{"compound": "HfSiO4", "space_group": "I41/amd", "system": "Br on O's site", "method": "r2SCAN meta-GGA", "remark": "this charge state isn't settled", "net atomic charge of Br from Bader analysis, defect charge state +1 [e]": -0.66, "net atomic charge of Br from Bader analysis, defect charge state -1 [e]": -0.57}